Al$_{12}$La$_{5}$ (Pmmm) / r2SCAN / net magnetic moment 0.00 μB/atom
CrHfSn$_{2}$ (I4/mmm) / r2SCAN / net magnetic moment 0.00 μB/atom